a-InGaZnO4 obtained at a quenching rate of 3 K ps⁻¹, Ga atom (bonded to 4 O; 3.73 Å from the defect) at an O vacancy (charge +2; the missing O was bonded to 1 In, 1 Ga and 2 Zn; nearest metals Zn at 2.1 Å, In at 2.2 Å, Zn at 2.3 Å, Ga at 2.6 Å and Ga at 3.6 Å) / LAK on r2SCAN geometries (remark: such values missed their lab check; a learned potential made the glass; includes a lasting rearrangement of the glass) / gallium-71 quadrupolar coupling C_Q 19.1 MHz